Simulation summary

CaZrIrAl (space group F-43m) was studied in GGA-PBEsol, where its formation energy equals -0.49 eV per atom.
SrGeZnSb2 (space group Cmc21) was studied in GGA-PBEsol, where its atomic volume equals 26.3 Å^3/atom.
Zr2PtS6 (space group C2/m) (at 6 GPa) was studied in rVV10, where its atomic volume equals 19.4 Å^3/atom.
Within WC, Ge5S4Se (space group #87) (remark: doubtful: it includes the strain energy of another functional's geometry) is found to have a formation energy of -0.28 eV per atom.
Within r2SCAN+SOC, RuW2 (space group #63) is found to have a near-Fermi-level density of states (DOS, window half-width ≈ 0.2 eV) of 0.790 states/eV per atom.
Within r²SCAN, NbWCu2Al4 (space group C2) is found to have a crystallographic density Dx of 7.291 g/cc, a mean nearest-neighbor separation of 2.574 Å, a cell length a of 5.198 Å, a unit cell dimension b of 15.61 Å, a c-axis length of 8.620 Å and a β angle of the conventional unit cell of 90.00 °.
Within r²SCAN, Ag3K2LiO8V2 (space group #81) (-1% biaxial strain parallel to (001)) (remark: doubtful) is found to have a hole effective mass (harmonic mean over directions) of 1.836 mₑ.
Within PET-OMat-S (machine-learned potential), B2CPt2Y (space group #139) is found to have an atomic volume of 13.0 Å^3/atom.